First-principles data

| Formula | Method | Remark | Result |
|---|---|---|---|
| Se78Ge22 glass | a learned potential | - | density ρ 3.934 g/cc; atomic density (N) 30.54 atoms/nm³; ⟨r⟩ 2.442 |
| glassy Ni44B29Co27 | r²SCAN | a learned potential made the glass | density ρ 8.062 g/cc; ⟨CN⟩ 11.7; bond length averaged over all bonds 2.342 Å; ΔE_form -0.0643 eV atom⁻¹ |
| Hf0.67Zr0.33O1.61N0.26 glass | r2SCAN+rVV10 | a learned potential made the glass | density ρ 8.309 g/cc; E 158 GPa; mean cationic coordination number ⟨CN⟩ 6.35; bond length averaged over all bonds 2.128 Å; ΔE_form -3.40 eV atom⁻¹ |
| Zn0.79In0.21O1.105 glass | r²SCAN | a learned potential made the glass | DC dielectric constant 13.4 |